First-principles data

crystal & symmetry & case & theory & remark & result \\
\hline
hydroxylated monoclinic HfO2 (-111) facet with 2.3 terminal OH and 2.3 μ-OH groups per nm² & - & O atom (bonded to C) of intact adsorbed Mo(CO)6, coverage 0.76 per nm² & r2SCAN on r2SCAN+rVV10 geometries & a bond of the surface opens & Bader charge of O (ground state) -1.15 e; Bader charge of O (with the core hole, counting its charge) -0.69 e; adsorbate's gain of Bader electrons with the core hole (which overstates the charge transfer) 0.16 \\
monoclinic HfO2(010) sandwiched between Mo(110) electrodes with 5.6 additional O atoms/nm² & - & O atom (bonded to 1 Mo at 2.02 Å and 2 Hf at 2.04 to 2.05 Å; 1.9 Å into the monoclinic HfO2(010) from the electrode's outer plane) in a stack & r2SCAN & one small model of the interface & Bader charge of O (ground state) -1.29 e; gain of electrons on the atom with a core hole (in the bands within about 1 eV of the Fermi level) -0.02 \\
alpha-Al2O3 & R-3c, no. 167 & H interstitial next to substitutional Ga on the Al site (H_i–Ga_Al), charge +1, atom: O with 1 H at 1.00 Å, 3 Al at 1.91 to 2.17 Å and 1 Ga at 2.28 Å, 1.0 Å from the defect & r2SCAN & - & Bader charge of O (ground state) -1.54 e; change in the Bader charge of O (from the perfect crystal) 0.14 e \\
TiN & Fm-3m & interstitial O, most stable site, O next to 4 Ti and 4 N & r2SCAN & - & Bader charge of O -1.12 e; Bader volume of O 7.1 Å³ \\